Calculations on an antiparallel bilayer of boron phosphide on MoS2 in AbA Cb stacking (sites lettered from the bottom, anions in capitals, strained to a common lattice) with LDA (remark: not checked against measurements) yield an energy relative to AbA Ba stacking of -30.85 meV per unit cell, an interlayer separation measured between the facing planes of atoms of 3.156 angstrom, a dipole potential step (upper vacuum relative to lower vacuum) of 317.0 mV, an interlayer C-mode frequency (rigid-layer approximation) of 33.0 1/cm and a rigid-layer breathing mode frequency of 61.0 1/cm.

Calculations on a Zn atom (bonded to 4 O; 2.67 Å from the defect) at an O vacancy holding one H (charge +1; as H on metal; the missing O was bonded to 1 In and 4 Zn; nearest metals Zn at 1.8 Å, Zn at 2.2 Å, In at 2.2 Å, Zn at 2.6 Å and Zn at 2.7 Å) in amorphous InZnO_x (In/Zn = 1/5) with HSE06 on r2SCAN geometries (remark: such values missed their lab check; a learned potential made the glass) yield a ⁶⁷Zn quadrupolar coupling constant C_Q of -17.1 MHz.

With r2SCAN, we obtain for an O atom (bonded to 1 Ga and 3 Zn; 3.51 Å from the defect) at an O vacancy holding one H (charge -1; as H on metal; the missing O was bonded to 2 Ga and 1 Zn; nearest metals Ga at 1.9 Å, Zn at 1.9 Å, Ga at 2.4 Å, Zn at 3.2 Å and Ga at 3.3 Å) in amorphous GaZnO_x (Ga/Zn = 1/1) (remark: not checked against measurements; a learned potential made the glass; metals trap two of the electrons, and in HSE06 such forms are almost never as stable as charge +1; without the cell's charged background, about 0.2 eV higher per unit of positive charge; with the core hole its sign may differ) an initial-state chemical shift of the O 1s binding energy from its mean in the defect-free film of -0.21 eV and an initial-state O 1s core-level binding energy shift relative to the same atom in the defect-free structure of -0.41 eV.

Calculations on one He atom in vitreous Si<sub>4</sub>O<sub>5</sub>N<sub>2</sub> (at one cell's lowest site, centred 2.94 Å from the nearest atom of the undisturbed glass, closest contact He to O 2.94 Å) with rev-vdW-DF2 on r2SCAN+rVV10 geometries (remark: not checked against measurements; a learned potential made the glass) yield a binding energy of the dissolved species in the host (free gas as zero, negative if bound) of -0.06 eV.